First-principles data

Crystal; Case; Method; Remark; Hydrogen-to-deuterium isotope effect on the backward reaction rate at 125 °C; Hydrogen-to-deuterium isotope effect on the backward reaction rate at 400 °C
a Si dangling bond (backed by three C) near the interface of SiO2 on the polar faces of 4H-SiC; 0.8 Å into the 4H-SiC from interface 1, the Si face, (0001), of 4H-SiC against SiO2, total charge 0, reaction: Si-Cl + H2O → Si-OH + HCl; r2SCAN + harmonic transition-state theory; "one path at one site in one model; an end point may not be fully relaxed; the path dips below its end; only H's modes are counted, with one too many at the saddle; no tunnelling; not checked against measurements"; 0.5; 0.7
Si(001)/Si₂N₂O interface; Si dangling bond (backed by three Si, a centre of the Pb family) near the interface, 0.8 Å into the Si from interface 1, total charge 0, reaction: Si• + HF → Si-F + H; r2SCAN + harmonic transition-state theory; "one path at one site in one model; the released atom ends up bonded, not free; an end point may not be fully relaxed; only H's modes are counted; no tunnelling; not checked against measurements"; 2.5; 1.8
a regular Zn-O bond near the interface of amorphous HfO2 on amorphous InGaZnO4; 0.4 Å into the amorphous HfO2 from interface 1, total charge 0, reaction: Zn-O + H2 → Zn-H + H-O; r2SCAN + harmonic transition-state theory; "one path at one site in one model; the products have a lower arrangement; only H's modes are counted; no tunnelling; not checked against measurements"; 4.0; 2.5
O vacancy near the amorphous SiO₂/amorphous InGaZnO₄ interface; 5.9 Å into the amorphous SiO2 from interface 2, total charge 0, reaction: Si-Si + HF → Si-F + H-Si; r2SCAN + harmonic transition-state theory; "one path at one site in one model; may include a change elsewhere in the stack; only H's modes are counted; no tunnelling; not checked against measurements"; 2.5; 1.8
an N dangling bond (backed by two Si) near the interface of Si4O5N2 on Si(001); 3.7 Å into the amorphous Si4O5N2 from interface 2, total charge 0, reaction: N• + H2 → N-H + H; r2SCAN + harmonic transition-state theory; "one path at one site in one model; only H's modes are counted; no tunnelling; not checked against measurements"; 2.1; 1.8